Formula	Functional	Remark	Barrier height from the adsorbed reactant to the transition state [eV]	Transition-state energy relative to the gas-phase reactant [eV]
CH₃I(ads) → CH₃(ads) + I(ads) on Si-terminated C54-phase TiSi₂(111)	rev-vdW-DF2	this method missed its lab check	0.74	0.17